| Crystal | Symmetry | Case | Method | Remark | Result |
|---|---|---|---|---|---|
| β-SiC | - | point defect Si_i, total magnetic moment 1 μB for q = +1 and 0 μB for q = 0 | DD-r2SCAN | one charge is never the lowest (negative U) | donor level (+/0) above Ev 1.71 eV; donor level (+/0) below Ec 0.89 eV |
| β-Si3N4 | - | V_N–C_Si pair, N site with 3 Si ligands, mean bond length 1.74 Å, net spin moment 1 μB when the charge is -2 and 0 μB when it is -3, metastable geometry at charge -3 | HSE06 | the same atoms are lower as another defect | triple acceptor level (2-/3-) above Ev 5.62 eV; triple acceptor level (2-/3-) below Ec 0.15 eV |
| InAlP2 | P-4m2 | Co on Al's site | r2SCAN with HSE06 band edges | not converged with the cell's size; less sure for a partly filled d or f shell; this method missed its lab check | donor level (+/0) above Ev 0.19 eV; donor level (+/0) below Ec 2.08 eV |
| Y3Al5O12 garnet | - | point defect Se_O | G0W0@r2SCAN + r2SCAN relaxation energies | an unsure finite-size correction; the host's gap may be too narrow; not converged with the cell's size; not checked against measurements | transition level (4+/2+) above Ev 2.17 eV |
| wurtzite GaN | P63mc | Be on Ga's site next to Mg on Ga's site, net spin 1 μB at charge -1 and 0 μB at charge -2 | HISS | the pair isn't bound at some charges; this method missed its lab check | double acceptor level (-/2-) above Ev 1.31 eV; double acceptor level (-/2-) below Ec 2.75 eV |
| interstitial O in amorphous In-Ga-Zn oxide (In:Ga:Zn = 1:4:1) | - | at a site where it rests at charge 0 as a peroxide ion, with O bonded to Ga at 1.94 Å, In at 2.22 Å, and O bonded to Ga at 1.93 Å, Ga at 2.27 Å | HSE06 (relaxed in HSE06) | a learned potential made the glass; not checked against measurements, and a related check on crystals missed; one site in one model | transition level (0/2-) above Ev 1.43 eV |
| InP | - | point defect Bi_In, lowest-energy structure taken separately for each charge | r2SCAN | one charge would lose its carrier to a band | double donor level (2+/+) above Ev 0.00 eV; pressure derivative of the (+2/+1) level position above the valence-band maximum 4 meV/GPa; pressure dependence of the (+2/+1) level depth below EC, d(EC − ET)/dP 81 meV/GPa |
| a-SiOₓ, x = 1.5, with a single Y interstitial | - | averaged over the lowest-energy site in each cell | HSE06 on r2SCAN geometries | not checked against measurements; the glass is a bond-switching model | transition level (3+/+) above Ev 0.73 eV; donor level (+/0) above Ev 2.65 eV |